Q: What does r2SCAN on HSE06 geometries give for a missing Si atom (v_Si) in 4H-carborundum (P6₃mc) (4H polytype, charge -1, spin 3/2, on the hexagonal site of Si, about C3v symmetry, nucleus: C with 4 Si at 1.88 to 1.91 Å, 2.96 Å from the atom with the most spin, mean of 6 alike)?
A: The Voronoi spin population of the atom is 0.037 electrons.

Task: estimate the HSE06 result for C on Si's site next to C on Si's site in α-quartz SiO2 (P3221) (charge +1, spin 1/2, about C1 symmetry, nucleus: Si with 4 O at 1.61 Å, 3.53 Å from the atom with the most spin).
Answer: Voronoi spin population of the atom 0.000 electrons

Q: What does HSE06 give for a Mn-for-Hf substitution (Mn_Hf) in monoclinic hafnium(IV) oxide (charge +1, spin 2, about C1 symmetry, nucleus: Mn with 6 O at 1.84 to 2.07 Å, part of the defect and with the most spin) (remark: the ground state is unsure)?
A: The Voronoi spin population of the atom is 3.041 electrons, the l = 0 projected spin population in the atom's PAW sphere is 0.018 electrons, the spin-up minus spin-down p occupation in the atom's PAW sphere is 0.027 electrons and the Nd↑ − Nd↓ in the atom's PAW sphere is 2.992 electrons.

Task: estimate the HSE06 result for interstitial Mn in diamond cubic Si (Fd-3m) (charge +1, spin 2, about C3v symmetry, nucleus: Si with 4 Si at 2.35 to 2.36 Å, 4.53 Å from the atom with the most spin, mean of 6 alike).
Answer: Voronoi spin population of the atom 0.003 electrons, l = 0 projected spin population in the atom's PAW sphere 0.001 electrons and spin-up minus spin-down p occupation in the atom's PAW sphere 0.003 electrons

Task: estimate the r2SCAN on HSE06 geometries result for a Ge-for-N substitution (Ge_N) in beta-trisilicon tetranitride (P6₃/m) (charge +2, spin 1/2, on the N site with 3 Si at a mean 1.73 Å, about C1 symmetry, nucleus: Si with 3 N at 1.69 to 1.72 Å and 1 Ge at 2.23 Å, 2.23 Å from the atom with the most spin) (remark: this charge is never the stable one).
Answer: Voronoi spin population of the atom 0.027 electrons

Q: What does r2SCAN on HSE06 geometries give for F on O's site in HfZrO4 (Pc) (polar orthorhombic phase, Hf and Zr in alternate (001) planes, charge 0, spin 1/2, on the O site with 1 Hf and 2 Zr at a mean 2.11 Å, about C1 symmetry, nucleus: Hf with 7 O at 2.06 to 2.23 Å, 3.38 Å from the atom with the most spin)?
A: The Voronoi spin population of the atom is 0.021 electrons.